formula; space group; case; functional; remark; result
Al₃Sc; Pm-3m, No. 221; nickel on an aluminum site at an antiphase domain boundary lying on (111), with a shift of 1/2[1-10]; r2SCAN (VASP); not checked against measurements; "segregation energy (on the site nearest the fault plane, negative if bound) 0.260 eV; segregation energy (on the lowest site near the fault, negative if bound) 0.081 eV; change in the fault energy per 1% of sites (of the Al sites, estimated for a dilute random solution) 12.1 mJ/m²"
bare TiN(100) following fluorine adsorption, 1.4 × 10¹⁴ cm⁻² F added; -; 0.71 nm² cell; r2SCAN+rVV10; from a provisional projection; "mean F-Ti ICOHP (added F bonded to 1 Ti) -5.68 eV; mean F-Ti bond order ICOBI (added F bonded to 1 Ti) 0.79"
amorphous SiO2 of low density; -; one CO2 molecule, at one cell's bottleneck, in a ring of 9 Si and 9 O atoms, centred 2.83 Å from the nearest atom of the undisturbed glass, closest contact C to O 2.89 Å; r2SCAN+rVV10; "not checked against measurements; the glass is a bond-switching model"; "barrier to permeation (highest point of the easiest path through the glass, relative to the free gas) -0.27 eV; barrier to diffusion (highest point of the easiest path through the glass, relative to the lowest site) 0.18 eV; zero-point correction to the barrier to permeation 0.03 eV"
amorphous In-Ga-Zn-O (In:Ga:Zn = 5:1:6); -; O atom (neighbours Zn at 1.92 Å (which has 4 O), Zn at 1.99 Å (4 O), Zn at 2.13 Å (5 O), In at 2.18 Å (6 O)), defect-free, quenched sample 2, 1 eV broadening, energy scale calibrated to ZnO's measured peak; LAK with a full core hole on r2SCAN geometries; "not checked against measurements; a learned potential made the glass"; "peak cross-section of the O K-edge absorption (1st of 3 peaks) 1.36 Mb; peak cross-section of the O K-edge absorption (2nd of 3 peaks) 0.69 Mb; peak cross-section of the O K-edge absorption (3rd of 3 peaks) 0.58 Mb"
bare W(110) slab; -; "C atom (bonded to O and Mo; one of 3 alike) of intact adsorbed Mo(CO)6, coverage 0.88 per nm²"; PBEsol ΔSCF on r2SCAN+rVV10 geometries; "not checked against measurements; at best metastable, as a reacted form is lower"; core-level C 1s binding-energy shift (relative to C bonded to O and Mo in gaseous hexacarbonylmolybdenum, after adding the adsorbate-free surface's work function) -2.41 eV
low-density non-crystalline InGaZnO₄ (mass density 5.24 g/cm³); -; "Ga atom (bonded to 4 O; 3.63 Å from the defect) at interstitial H (charge -1; as H on metal; nearest metals Ga at 1.6 Å, Zn at 3.1 Å, Zn at 3.2 Å, Ga at 3.2 Å and Zn at 3.3 Å)"; DFT-r2SCAN; "not checked against measurements; a learned potential made the glass; usually not the lowest form at this charge; without the cell's charged background, about 0.2 eV higher per unit of positive charge; with the core hole its sign may differ"; "initial-state Ga 1s binding-energy shift (relative to its element's mean in the defect-free film) 0.14 eV; initial-state Ga 1s binding-energy shift (relative to the same atom without the defect) -0.05 eV"
gas-phase reaction BCl3(py) → BCl3 + pyridine; -; py: pyridine; r2SCAN-D4//PBE0-D3(BJ); this method missed its lab check; bond dissociation enthalpy at 298 K 108.7 kJ/mol
Si-I; -; F_Si, charge +1, F relaxed off the site; DFT-PBEsol; "from a small supercell, whose images affect the defect strongly; rough, as an atom is too loosely held to be harmonic"; "on-site force constant of F (softest direction) 1.1 eV/Å²; on-site force constant of F (intermediate direction) 1.1 eV/Å²; on-site force constant of F (stiffest direction) 17.9 eV/Å²"